PBEsol+SOC predicts that monoclinic Fe2P2O7 (iron(II) pyrophosphate) (C2/m) has a largest spin moment on one atom of 3.610 μB and a largest orbital moment on one atom, in size of 0.040 μB.
PBEsol+D3 predicts that a (010)-oriented surface of monoclinic Ag2ZnIn2S5 (Cm) (4.0-Å-thick slab) has a theoretical band gap of 1.60 eV.